DFT results

According to a collision-limit estimate on PBE0-D3(BJ), the gas-phase reaction ZrH(NMe2)3 → ZrH(NMe2)2 + NMe2 (remark: not checked against measurements) has an upper bound on log10(k∞/s⁻¹) at 200 °C of -20.4, an upper bound on log10(k∞/s⁻¹) at 300 °C of -13.4 and an upper bound on log10(k∞/s⁻¹) at 400 °C of -8.5.
According to r2SCAN, oxygen vacancy with incorporated hydrogen near the interface between amorphous Al2O3 and the amorphous InGa3Zn2O8 beneath it (1.1 Å into the amorphous InGa3Zn2O8 from interface 1) (remark: one site in one model; the passivant doesn't stay bonded at the defect; this method missed its lab check) has a d(O-H), q = +3 of 1.019 Å, an ωe of the O-H stretch, charge state +3 of 2667 cm-1, an anharmonic oxygen-hydrogen stretching wavenumber, charge +3 of 2145 cm-1, a harmonic O-D stretching-mode wavenumber in the +3 charge state of 1942 cm-1 and an anharmonic O-D stretch wavenumber at charge state +3 of 1667 cm-1.
At the r2SCAN level, a Zn atom (bonded to 4 O; 3.55 Å from the defect) at interstitial H (charge +1; as a hydroxyl; nearest metals Zn at 2.4 Å, In at 2.5 Å, Zn at 2.8 Å, Zn at 2.9 Å and Ga at 3.2 Å) in amorphous InGaZnO4 of low density (4.75 g/cm³) (remark: not checked against measurements; a learned potential made the glass; includes a lasting rearrangement of the glass; without the cell's charged background, about 0.2 eV higher per unit of positive charge; with the core hole its sign may differ) shows a Zn 1s binding energy shift without final-state effects, relative to the Zn average in the defect-free film of -0.18 eV and an initial-state ΔBE(Zn 1s) vs. the same atom without the defect of -0.05 eV.
According to r2SCAN + Landauer transport, an H guest atom in an interstitial hole of the asymmetric 70° (10 -6 -4 1)/(8 -6 -2 -9) grain boundary of A3 (hcp) Ru (site ranked 14 of 112 from the most stable by a learned potential, 0.99 solute atoms per nm²) (remark: this method missed its lab check on pure metals' clean boundaries) has an additional specific resistance due to the solute of 0.010 fΩ m², an ASR (area-specific resistance) of 0.769 fΩ m², an average electron reflection coefficient, incident from the (10 -6 -4 1) grain of 51.9 %, an average electron reflection coefficient, incident from the (8 -6 -2 -9) grain of 57.7 % and a Landauer conductance per unit area of 0.7128 ×10¹⁵ S/m².
At the HSE06//r2SCAN+rVV10 level, initially unpassivated, dimerized silicon (100) in the buckled p(2×2) structure, after taking up 3.4 HF per nm² by adsorption (1.18 nm² cell) (remark: r2SCAN+rVV10 missed its lab check on level shifts) shows a ΔE_vac vs. the unmodified surface (referenced to the potential deep in the slab) of 0.44 eV.
At the CCSD(T)//PBE0-D3(BJ) level, the gas-phase reaction HfF4(py) → HfF4 + pyridine (py: pyridine) (remark: not checked against measurements) shows an enthalpy of bond dissociation at 298 K of 110.1 kJ/mol.
At the r2SCAN level, O interstitial in an amorphous In-Zn mixed oxide (In:Zn = 1:5 by moles of metal) (at a site where it rests at charge 0 as a peroxide ion, with O bonded to Zn at 2.05 Å, In at 2.39 Å, and O bonded to Zn at 2.03 Å, Zn at 2.22 Å) (remark: a learned potential made the glass; not checked against measurements, and a related check on crystals missed; a single hole may be bound too weakly; one site in one model) shows an Ec − ε(-1/0) of -0.07 eV, an Ec − ε(-2/-1) of 0.62 eV, an ε(-1/0) − Ev of 0.88 eV and an ε(-2/-1) − Ev of 0.19 eV.
At the optB88-vdW//rev-vdW-DF2 level, the reaction Al(hfac)Cl* → Al(hfac)* + Cl* on Al-terminated θ-CuAl2(001) (hfac: hexafluoroacetylacetonate) (remark: this method puts whole depositions too far uphill) shows an energy change of the surface reaction, each species adsorbed on its own of 0.75 eV.
At the r2SCAN level, a Zn atom (bonded to 4 O; 3.95 Å from the defect) at an O vacancy (charge 0; the missing O was bonded to 1 In, 1 Ga and 2 Zn; nearest metals Zn at 1.6 Å, In at 1.9 Å, Zn at 2.3 Å, Ga at 2.5 Å and Zn at 3.2 Å) in amorphous multicomponent oxide with In, Ga and Zn cations in a mole ratio of 1:1:2 (remark: not checked against measurements; a learned potential made the glass; it may ionize in a larger cell; includes a lasting rearrangement of the glass; with the core hole its sign may differ) shows a Zn 1s binding energy shift without final-state effects, relative to the Zn average in the defect-free film of 0.42 eV and an initial-state ΔBE(Zn 1s) vs. the same atom without the defect of -0.14 eV.
According to r2SCAN, C_O–Al_Zr in ordered Hf0.5Zr0.5O2 (Pc) (polar orthorhombic phase, Hf and Zr in alternate (001) planes, charge +3, on the O site with 2 Zr at 2.04 to 2.16 Å and 1 Hf at 2.13 Å) (remark: such values missed their lab check) has an initial-state O 1s core-level binding energy shift relative to the pristine crystal for an atom 1.9 Å from the defect center of 2.77 eV, an initial-state O 1s core-level binding energy shift relative to the pristine crystal for an atom 2.0 Å from the defect center of 2.33 eV, an initial-state O 1s core-level binding energy shift relative to the pristine crystal for an atom 2.3 Å from the defect center of 0.34 eV, an initial-state O 1s core-level shift (CLS) in binding energy vs. pristine bulk, mean over 2 atoms 2.4 Å from the defect centre of 0.31 eV, an initial-state O 1s core-level binding energy shift relative to the pristine crystal for an atom 2.6 Å from the defect center of 0.52 eV and an initial-state O 1s core-level binding energy shift relative to the pristine crystal for an atom 2.9 Å from the defect center of 0.59 eV.
According to rev-vdW-DF2//PBE0-D3(BJ), the gas-phase reaction RuOF → RuF + O (remark: not checked against measurements; a ground state's spin is unsure; spin-orbit coupling is treated only roughly) has a ΔH_298K of reaction of 621.1 kJ/mol.
At the LAK on r2SCAN geometries level, Sn-doped 3C-SiC (F-43m, 4.5×10²⁰ cm⁻³, 0.926% of C sites substituted) (periodic array of neutral dopants, at the undoped r2SCAN lattice, no spin-orbit coupling) (remark: the same calculation in HSE06 missed its lab check; other states lie between the host-like edges) shows a calculated doping-induced band gap change between the host-like band edges of 0.058 eV.